Computed values

Task: estimate the DD-PBE0 on HSE06 geometries result for hafnium-site yttrium complexed with hafnium-site tantalum in m-hafnia (charge +1, spin 1/2, about C1 symmetry, nucleus: Hf with 7 O at 2.06 to 2.18 Å, 2.15 Å from the atom with the most spin) (remark: the isotropic part lacks core polarization).
Answer: isotropic component of the ¹⁷⁷Hf hyperfine tensor -17.4 MHz and ¹⁷⁷Hf anisotropic hyperfine parameter b (A∥ = a + 2b) 0.70 MHz